formula & symmetry & method & result \\
\hline
trigonal WHfCN & P3m1 & PET-OMat-S (machine-learned potential) & K0 299 GPa \\
BaPt5 & P6/mmm & SCAN & average DOS within approximately ±0.2 eV of the Fermi level 0.510 states/eV per atom \\
orthorhombic VMnCdO4 & Cmcm & r2SCAN meta-GGA & calculated gap between occupied and unoccupied bands at the sampled k-points (may overestimate the band gap, reported as 0 below 0.1 eV) 0.76 eV \\
hexagonal Tl3Br2I & P-6m2 & HSE06@PBE & calculated smallest valence-to-conduction band gap at the same k-point 2.177 eV \\